hexagonal Re7B3 in P63mc, #186 by r2SCAN -> Fermi-level density of states projected onto boron p orbitals 0.013 per eV per atom of any kind